Computed values

* isolated neutral Be–Sn diatomic system, lowest potential curve found, separated-atom asymptote set to zero: scalar-relativistic LDA (remark: not checked against measurements) interaction energy (1.5 Å apart) 5.259 eV, interaction energy (1.6 Å apart) 2.866 eV, interaction energy (1.8 Å apart) -0.028 eV, interaction energy (2 Å apart) -1.340 eV, interaction energy (2.2 Å apart) -1.791 eV
* polar orthorhombic (Pca21) Hf$_{0.5}$Zr$_{0.5}$O$_2$ with Be on 3.12% of the cation sites and compensating vacancies on 1.56% of the O sites, (111) thin film under 0% epitaxial strain, equal biaxial, one Zr$_{16}$Hf$_{15}$BeO$_{63}$ SQS supercell, single-domain, Cartesian 1 along the longest lattice vector of the polar cell, 3 along +P with fluorite as the zero of polarization: r²SCAN (remark: not checked against measurements) elastic constant C11 345 GPa, elastic constant C22 385 GPa, elastic constant C33 376 GPa, elastic constant C23 123 GPa, elastic constant C13 100 GPa, elastic constant C12 132 GPa